DFT results

compound & symmetry & case & method & remark & result \\
\hline
trigonal ordered ZrSSe$_{0.5}$Te$_{0.5}$ & P3m1, No. 156 & on the lattice of Pt2S2SeTe & rVV10 & - & calculated band gap 0.00 eV \\
rhombohedral BaSiF$_6$ & R$\bar{3}$m, No. 166 & +1% uniaxial strain along [0001] & DFT (PBEsol) & - & lowest zone-center optical phonon frequency (negative if imaginary) 21.60 cm^-1 \\
hexagonal ordered LiBeP$_{0.5}$As$_{0.5}$ & P$\bar{6}$m2, No. 187 & - & DFT (PBEsol) & - & static ε$_r$ 25.1 \\
NbMoCN & P-6m2 & - & DFT (r2SCAN) & - & lattice constant a 2.938 Å; unit-cell edge length c 11.48 Å; density 8.316 g/cm^3; mean nearest-neighbor separation 2.212 Å \\
rhombohedral K$_2$TlAsCl$_6$ & R3, No. 146 & - & MS-PBEl & - & formation enthalpy -1.25 eV atom⁻¹ \\
trigonal Ba$_2$CdF$_6$ & P$\bar{3}$m1, No. 164 & - & DFT (PBEsol) & - & elastic stiffness coefficient c$_{33}$ 125.9 GPa; elastic stiffness coefficient c$_{44}$ 35.92 GPa; ν$_H$ 0.320; longitudinal wave velocity of the polycrystalline aggregate 4.279 km/s; transverse elastic wave velocity in the polycrystal 2.201 km/s; Debye temperature derived from elastic moduli 293.6 K \\
trigonal ordered Ga$_{0.25}$Al$_{0.75}$As$_{0.75}$Sb$_{0.25}$ & P3m1, No. 156 & -1.2% biaxial strain in the (0001) plane & hybrid DFT (HSE06) & - & lowest zone-center optical phonon frequency (negative if imaginary) 46.92 cm^-1 \\
monoclinic ordered In$_{0.5}$Ga$_{0.5}$Te & Cm, No. 8 & - & hybrid DFT (HSE06) & - & calculated band gap 0.74 eV \\
CsRbK2Cd4As4 & C2/m & - & hybrid DFT (HSE06) & - & calculated band gap 0.50 eV \\
monoclinic ordered In$_{0.8}$Al$_{0.2}$Sb$_{0.6}$P$_{0.4}$ & Cm, No. 8 & +1% biaxial strain in the (001) plane & PET-OMAD-S (machine-learned potential) & without LO-TO splitting & highest Γ-point phonon frequency 394 cm^-1 \\
trigonal ordered Ga$_{0.5}$Al$_{0.5}$As$_{0.25}$Sb$_{0.75}$ & P3m1, No. 156 & -1% biaxial strain in the (11-20) plane & DFT (r2SCAN) & - & lattice constant a 4.236 Å; unit-cell edge length c 13.93 Å; density 4.820 g/cm^3; mean nearest-neighbor separation 2.571 Å; minimum first-shell coordination distance d$_{min}$ of Al 2.620 Å; longest center-to-vertex distance in the Al coordination polyhedron 2.657 Å \\
CdI2-type SiS$_2$ & - & +2.25% uniaxial strain along [11-20], other dimensions held & r2SCAN+rVV10 & - & calculated lowest direct band-gap energy E$_{dir}$ 2.241 eV \\
tetragonal K$_2$Ba$_2$BiSb & P$\bar{4}$m2, No. 115 & 2 + 2 superlattice & DFT (r2SCAN) & - & calculated band gap 1.31 eV \\
tetragonal IrIn$_6$ & P4/mmm, No. 123 & -2% biaxial strain in the (001) plane & DFT (r2SCAN) & - & DOS near E$_F$ (about ±0.2 eV) 0.457 states/eV per atom; mean in-plane normal stress in the tension-positive convention -1.612 GPa \\
trigonal ordered Cd$_{0.25}$Zn$_{0.75}$S$_{0.25}$Se$_{0.75}$ & P3m1, No. 156 & - & DFT (r2SCAN) & - & volume per atom 23.3 Å³ per atom \\
monoclinic InScGaB$_2$N$_5$ & Cm, No. 8 & - & DFT (PBEsol) & - & volume per atom 9.9 Å³ per atom \\